Calculated properties

r2SCAN predicts that In on Zn's site next to N on O's site in wurtzite ZnO in P63mc (charge 0, C3v symmetry) has a ⟨d(N–Zn)⟩ over 3 Zn neighbors of the defect N of 1.929 angstrom and a total spin magnetic moment of 0 μ_B.